We ran rev-vdW-DF2 on MoO(HCl)(NH)* on the Mo/N-terminated β-Mo2N(001) surface (remark: some starts fell apart, so it may be short-lived) and found that its adsorbate N–H bond length is 1.02 angstrom and its adsorbate Mo–O bond length is 1.89 angstrom.